Calculated properties

formula  system  theory  remark  50% accumulation frequency of the lattice thermal conductivity [THz]  phonon mean free path Λ corresponding to a normalized cumulative thermal conductivity of 50% [nm]
3C-silicon carbide  C-site Mg, charge +4, Mg relaxed off the site, like an interstitial beside a vacancy, no free-carrier scattering, 1e20 defects/cm³, 300 K, relaxation-time approximation  PBEsol (partly with r²SCAN force constants) + T-matrix and Boltzmann transport  the same calculation in r2SCAN missed its lab check on dopants that give free carriers; the defect's scattering is probably a little low; may not be converged in the phonon mesh; from a small supercell, whose images affect the defect strongly  1.8  2200